First-principles data

Au2CoMn2NNi3 (Fmm2) by OFR2 (remark: doubtful: it includes the strain energy of another functional's geometry) => energy of mixing ΔE_mix (reference states: Mn2Ni4Au2N and Mn2Co4Au2N, both in space group I4/mmm) 10.05 meV/atom
Mn2Co2Ni2Au2N (Fmmm) by HSE06 hybrid DFT (remark: doubtful: it includes the strain energy of another functional's geometry) => energy of mixing ΔE_mix (reference states: Mn2Ni4Au2N and Mn2Co4Au2N, both in space group I4/mmm) -7.235 meV/atom